{"formula": "calcium hydroxychloride (Ca(OH)Cl)", "sg": "P6₃mc", "case": "F incorporated on the O sublattice", "xc": "r2SCAN with HSE06 band edges", "(+1/-1) thermodynamic transition level above the valence band edge [eV]": 4.02, "(+1/-1) thermodynamic transition level below the conduction band edge [eV]": 2.88}
{"formula": "alpha-alumina", "case": "Si incorporated on the Al sublattice adjacent to Zn incorporated on the Al sublattice", "xc": "DFT-r2SCAN", "metastable (-1/-2) thermodynamic transition level above the valence band edge [eV]": 5.97}
{"formula": "SnMgP₂", "sg": "I4̄2d", "case": "Sn antisite on the P site", "xc": "DFT-HSE06", "(+3/+1) thermodynamic transition level above the valence band edge [eV]": 0.00, "(+3/+1) thermodynamic transition level below the conduction band edge [eV]": 2.09, "(+1/0) thermodynamic transition level above the valence band edge [eV]": 0.48, "(+1/0) thermodynamic transition level below the conduction band edge [eV]": 1.62, "(0/-1) thermodynamic transition level above the valence band edge [eV]": 1.29, "(0/-1) thermodynamic transition level below the conduction band edge [eV]": 0.81}
{"formula": "SnIrSe3", "sg": "P21/m", "xc": "r2SCAN+rVV10", "layer exfoliation energy [meV/Å²]": 21.8, "exfoliation energy E_exf [meV per atom]": 56, "exfoliation energy E_exf referenced to a more stable stacking sequence [meV/Å²]": 23.8, "monolayer DOS at E_F [per eV per atom]": 0.28, "band overlap energy of an isolated layer [eV]": 0.28}
{"formula": "titanite-type CaGe2O5", "sg": "C2/c", "case": "Ca on Ge's site, site 4a at 0 0 0", "xc": "DFT-HSE06", "(+2/-1) thermodynamic transition level above the valence band edge [eV]": 0.79, "(+2/-1) thermodynamic transition level below the conduction band edge [eV]": 3.84, "(-1/-2) thermodynamic transition level above the valence band edge [eV]": 1.56, "(-1/-2) thermodynamic transition level below the conduction band edge [eV]": 3.07}
{"formula": "wurtzite indium phosphide", "case": "native P interstitial", "xc": "r2SCAN+rVV10 with HSE06 band edges", "remark": "further charges may be stable", "(+3/+1) thermodynamic transition level above the valence band edge [eV]": 0.05, "(+3/+1) thermodynamic transition level below the conduction band edge [eV]": 1.43, "(+1/0) thermodynamic transition level above the valence band edge [eV]": 0.67, "(+1/0) thermodynamic transition level below the conduction band edge [eV]": 0.81, "(0/-1) thermodynamic transition level above the valence band edge [eV]": 1.21, "(0/-1) thermodynamic transition level below the conduction band edge [eV]": 0.27}
{"formula": "ZnMg₃Se₄", "sg": "P4̄3m", "case": "Se antisite on the Zn site", "xc": "DFT-HSE06", "(+2/+1) thermodynamic transition level above the valence band edge [eV]": 0.41, "(+2/+1) thermodynamic transition level below the conduction band edge [eV]": 2.84, "(+1/0) thermodynamic transition level above the valence band edge [eV]": 0.82, "(+1/0) thermodynamic transition level below the conduction band edge [eV]": 2.43, "(0/-1) thermodynamic transition level above the valence band edge [eV]": 2.30, "(0/-1) thermodynamic transition level below the conduction band edge [eV]": 0.95}
{"formula": "Y₂CaO₄", "sg": "Cmcm", "case": "Li incorporated on the Ca sublattice, at the defect's most favorable μ limit", "xc": "r2SCAN with HSE06 band edges", "defect formation enthalpy with the Fermi energy at midgap [eV]": 0.41}
{"formula": "NASICON-type NaHf₂As₃O₁₂", "case": "N incorporated on the O sublattice, site (0.01, 0.19, 0.19), multiplicity 36, Wyckoff letter f", "xc": "DFT-HSE06", "(+1/0) thermodynamic transition level above the valence band edge [eV]": 1.58, "(+1/0) thermodynamic transition level below the conduction band edge [eV]": 4.61, "(0/-1) thermodynamic transition level above the valence band edge [eV]": 2.67, "(0/-1) thermodynamic transition level below the conduction band edge [eV]": 3.52}
{"formula": "MgSr₂Ge₂O₇ melilite(001) surface", "case": "terminated by 2 Sr, with 2 O beneath", "xc": "DFT-r2SCAN", "E_surf [J m⁻²]": 1.05}
{"formula": "Ba₁₄LiNa₁₄N₆(111) surface", "sg": "Fm3̄m", "case": "terminated by 2 Na (out of 3 Na), with 3 Na and Ba beneath and, on the other side, terminated by Na (out of 3 Na), with 3 Na and Ba beneath", "xc": "DFT-r2SCAN", "mean E_surf [J m⁻²]": 0.20, "mean direction-averaged surface stress (tensile positive) [N/m]": 0.1}
{"formula": "ilmenite-type zinc metatitanate(0001) surface", "sg": "R3̄", "case": "Zn-terminated, with 3 O beneath", "xc": "DFT-r2SCAN", "E_surf [J m⁻²]": 0.73}
{"formula": "molybdenum trioxide (MoO₃)", "sg": "Pna2₁", "case": "native O interstitial, at the defect's most favorable μ limit", "xc": "r2SCAN with HSE06 band edges", "defect formation enthalpy with the Fermi energy at midgap [eV]": 2.57}
{"formula": "AuEuSb(0001) surface", "sg": "P6₃/mmc", "case": "terminated by a half layer of Eu, with AuSb beneath", "xc": "r2SCAN+rVV10", "sphere-integrated magnetic moment of the topmost europium atoms [μB]": 6.93}
{"formula": "ScNiB4", "sg": "Pbam", "case": "(211) surface, ending in ScNiB4 over ScNiB4", "xc": "DFT-r2SCAN", "E_surf [J m⁻²]": 2.00}
{"formula": "thallium bismuth telluride (TlBiTe₂)", "sg": "R3̄m", "case": "Ni incorporated on the Bi sublattice, at the defect's most favorable μ limit", "xc": "r2SCAN+rVV10 with HSE06 band edges", "remark": "further charges may be stable", "defect formation energy ΔH_D,q (q = -1, E_F = E_V) [eV]": 1.21, "defect formation energy ΔH_D,q (q = -2, E_F = E_V) [eV]": 2.16, "defect formation energy ΔH_D,q (q = -3, E_F = E_V) [eV]": 2.99}
{"formula": "Ta₂CSeS", "sg": "P3m1", "xc": "r2SCAN+rVV10", "calculated monolayer band gap [eV]": 0.00}
{"formula": "In₂MgF₄(110) surface", "sg": "C2/c", "case": "In-terminated, with F beneath, from the bulk band edges", "xc": "DFT-r2SCAN", "E_vac − E_CBM [eV]": 2.66}
{"formula": "gallium phosphide (GaP)", "case": "Si incorporated on the Ga sublattice adjacent to H in an interstitial position", "xc": "DFT-HSE06", "net spin moment at charge +2 [μB]": 0, "net spin moment at charge 0 [μB]": 0}
{"formula": "Al₂Mg₂Se₅", "sg": "P3̄m1", "case": "Al monovacancy, at the defect's most favorable μ limit", "xc": "r2SCAN+rVV10 with HSE06 band edges", "defect formation enthalpy with the Fermi energy at midgap [eV]": 1.07}
{"formula": "GaSrGe(101̄0) surface", "sg": "P6₃/mmc", "case": "terminated by 0.5 Sr (out of 2 Sr), with Ga (out of GaGe), Ge (out of GaGe), 1.5 Sr (out of 2 Sr) and GaGe beneath", "xc": "DFT-r2SCAN", "displacement of surface strontium atoms away from the middle of the slab [Å]": 0.00}
{"formula": "Ti₂ZrSe₆", "sg": "C2/m", "xc": "DFT-HSE06", "calculated monolayer band gap [eV]": 0.46}
{"formula": "Pt₂B(110) surface", "sg": "Pnnm", "case": "Pt-terminated, with Pt and 2 B beneath", "xc": "DFT-r2SCAN", "E_surf [J m⁻²]": 1.57}
{"formula": "CaZn", "sg": "Cmcm", "case": "(010) surface, ending in Ca over Zn", "xc": "DFT-r2SCAN", "E_surf [J m⁻²]": 0.51}
{"formula": "bixbyite indium oxide", "sg": "Ia3̄", "case": "Si incorporated on the In sublattice adjacent to an O monovacancy", "xc": "DFT-r2SCAN", "lowest energy found relative to the nearest-neighbour configuration for defects 4.78 Å apart in charge state +3 [eV]": 1.32, "lowest energy found relative to the nearest-neighbour configuration for defects 4.98 Å apart in charge state +3 [eV]": 0.27}
{"formula": "InMgLa₁₄(100) surface", "sg": "P4/mmm", "case": "terminated by La₂.₅Mg₀.₅ (out of La₃Mg), with 4 La beneath and, on the other side, terminated by La₀.₅Mg₀.₅ (out of La₃Mg), with 4 La beneath", "xc": "DFT-r2SCAN", "mean E_surf [J m⁻²]": 0.82, "mean direction-averaged surface stress (tensile positive) [N/m]": 0.7}
{"formula": "chalcopyrite AgInSe2", "sg": "I-42d", "case": "interstitial Ag", "xc": "r2SCAN+rVV10 with HSE06 band edges", "(+1/0) thermodynamic transition level above the valence band edge [eV]": 0.92, "(+1/0) thermodynamic transition level below the conduction band edge [eV]": 0.01}
{"formula": "Al₆Re(110) surface", "sg": "Cmcm", "case": "Al-terminated, with 2 Al beneath", "xc": "DFT-r2SCAN", "electron work function [eV]": 3.82}
{"formula": "GaSrH₅(001) surface", "sg": "Pnma", "case": "terminated by H (out of GaH₃), with GaH₂ (out of GaH₃) and 2 H beneath, from the bulk band edges", "xc": "DFT-HSE06", "ionization potential [eV]": 6.80}
{"formula": "KScO2", "sg": "R-3m", "case": "(10-14) surface, ending in O over KSc", "xc": "DFT-r2SCAN", "E_surf [J m⁻²]": 0.62}
{"formula": "Ga₂SrAs₂", "sg": "P2/m", "case": "Si incorporated on the As sublattice, 2m position, fractional coordinates 0.45, 0, 0.25, growth conditions minimizing the defect's E_f", "xc": "r2SCAN with HSE06 band edges", "defect formation enthalpy with the Fermi energy at midgap [eV]": 0.34}
{"formula": "ZnCaO₂(110) surface", "sg": "Pna2₁", "case": "O-terminated, with Ca and Ca beneath, from the bulk band edges", "xc": "DFT-r2SCAN", "E_vac − E_CBM [eV]": 1.00}